DFT results

We ran r2SCAN on Sr2Pd3Sn4Ge (space group P-4m2) (remark: has imaginary modes) and found that its most imaginary phonon frequency is -59 cm-1 and its highest phonon frequency is 194 cm-1.

We ran r2SCAN on AgBiW2O8 (space group C2/m) (remark: has imaginary modes) and found that its most imaginary phonon frequency is -18 cm-1, its highest phonon frequency is 940 cm-1 and its highest longitudinal phonon frequency at gamma is 936 cm-1.

We ran r2SCAN+U on CoFeF6 (space group P-1) (remark: has imaginary modes) and found that its most imaginary phonon frequency is -107 cm-1, its highest phonon frequency is 658 cm-1 and its highest longitudinal phonon frequency at gamma is 658 cm-1.

We ran r2SCAN+U on Rb2BaU2O7 (space group I4/mmm) (remark: has imaginary modes) and found that its most imaginary phonon frequency is -29 cm-1, its highest phonon frequency is 776 cm-1 and its highest longitudinal phonon frequency at gamma is 708 cm-1.

When GaSnSe3 (space group Cmc21) is calculated with r2SCAN+rVV10 (remark: has imaginary modes), the most imaginary phonon frequency is -18 cm-1 and the highest phonon frequency is 262 cm-1.

We ran r2SCAN on Ti2Co (space group Fd-3m) (remark: has imaginary modes) and found that its most imaginary phonon frequency is -57 cm-1 and its highest phonon frequency is 308 cm-1.

When tetragonal spinel CuMn2O4 is calculated with r2SCAN+U (remark: has imaginary modes), the most imaginary phonon frequency is -109 cm-1.

We ran r2SCAN on BaBi2O5 (space group Cmcm) (remark: has imaginary modes) and found that its most imaginary phonon frequency is -452 cm-1.

When Co10GeB3 (space group Fm-3m) is calculated with r2SCAN (remark: has imaginary modes), the most imaginary phonon frequency is -191 cm-1 and the highest phonon frequency is 603 cm-1.

When Y5Pt3 (space group P63/mcm) is calculated with r2SCAN (remark: has imaginary modes), the most imaginary phonon frequency is -34 cm-1 and the highest phonon frequency is 221 cm-1.

We ran r2SCAN on Ba5Nb2O10 (space group Cmc21) (remark: has imaginary modes) and found that its most imaginary phonon frequency is -78 cm-1 and its highest phonon frequency is 790 cm-1.

We ran r2SCAN on B8 BeTe (remark: has imaginary modes) and found that its most imaginary phonon frequency is -224 cm-1 and its highest phonon frequency is 389 cm-1.

When MgHf(SO4)3 (space group R3c) is calculated with r2SCAN (remark: has imaginary modes), the most imaginary phonon frequency is -34 cm-1 and the highest phonon frequency is 1381 cm-1.

When BaCa2ZnF8 (space group P-1) is calculated with r2SCAN (remark: has imaginary modes), the most imaginary phonon frequency is -94 cm-1, the highest phonon frequency is 535 cm-1 and the highest longitudinal phonon frequency at gamma is 535 cm-1.

We ran r2SCAN+rVV10 on BiAlSe2 (space group R-3m) (remark: has imaginary modes) and found that its most imaginary phonon frequency is -49 cm-1 and its highest phonon frequency is 377 cm-1.

We ran r2SCAN on LuScO3 (space group Pnma) (remark: has imaginary modes) and found that its most imaginary phonon frequency is -19 cm-1, its highest phonon frequency is 711 cm-1 and its highest longitudinal phonon frequency at gamma is 711 cm-1.

When BaHfGeO5 (space group C2/c) is calculated with r2SCAN (remark: has imaginary modes), the most imaginary phonon frequency is -13 cm-1 and the highest phonon frequency is 859 cm-1.

When CuMgPu2O8 (space group Cmmm) is calculated with r2SCAN (remark: has imaginary modes), the most imaginary phonon frequency is -28 cm-1.

When Ag3Zn2F7 (space group I4/mmm) is calculated with r2SCAN (remark: has imaginary modes), the most imaginary phonon frequency is -119 cm-1, the highest phonon frequency is 554 cm-1 and the highest longitudinal phonon frequency at gamma is 511 cm-1.

We ran r2SCAN on SrYAgSeS2 (space group Cmcm) (remark: has imaginary modes) and found that its most imaginary phonon frequency is -31 cm-1, its highest phonon frequency is 290 cm-1 and its highest longitudinal phonon frequency at gamma is 287 cm-1.

We ran r2SCAN on Ag2IrF6 (space group C2/m) (remark: has imaginary modes) and found that its most imaginary phonon frequency is -595 cm-1.

When GaSiF5 (space group Immm) is calculated with r2SCAN (remark: has imaginary modes), the most imaginary phonon frequency is -83 cm-1, the highest phonon frequency is 918 cm-1 and the highest longitudinal phonon frequency at gamma is 918 cm-1.

When WS2 (space group P-6m2) is calculated with r2SCAN+rVV10 (remark: has imaginary modes), the most imaginary phonon frequency is -16 cm-1 and the highest phonon frequency is 442 cm-1.

When CaSe2O5 (space group C2/c) is calculated with r2SCAN (remark: has imaginary modes), the most imaginary phonon frequency is -60 cm-1, the highest phonon frequency is 931 cm-1 and the highest longitudinal phonon frequency at gamma is 931 cm-1.

When CuPdZr2F11 (space group C2/m) is calculated with r2SCAN (remark: has imaginary modes), the most imaginary phonon frequency is -35 cm-1.

When Ca5As3F (space group I4/mcm) is calculated with r2SCAN (remark: has imaginary modes), the most imaginary phonon frequency is -18 cm-1, the highest phonon frequency is 370 cm-1 and the highest longitudinal phonon frequency at gamma is 365 cm-1.

When Ag2HgSiTe2Se2 (space group Fmm2) is calculated with r2SCAN+rVV10 (remark: has imaginary modes), the most imaginary phonon frequency is -16 cm-1.

When BaCa6O(AsO4)4 (space group R-3m) is calculated with r2SCAN (remark: has imaginary modes), the most imaginary phonon frequency is -81 cm-1, the highest phonon frequency is 920 cm-1 and the highest longitudinal phonon frequency at gamma is 920 cm-1.

When PbS (space group Pm-3m) is calculated with r2SCAN (remark: has imaginary modes), the most imaginary phonon frequency is -151 cm-1.

When SrO2 (space group Pnma) is calculated with r2SCAN (remark: has imaginary modes), the most imaginary phonon frequency is -27 cm-1 and the highest phonon frequency is 884 cm-1.

We ran r2SCAN+rVV10 on AgMnP2S6 (space group C2) (remark: has imaginary modes) and found that its most imaginary phonon frequency is -25 cm-1.

When YCu2ScO2Se2 (space group P4mm) is calculated with r2SCAN (remark: has imaginary modes), the most imaginary phonon frequency is -14 cm-1, the highest phonon frequency is 620 cm-1 and the highest longitudinal phonon frequency at gamma is 594 cm-1.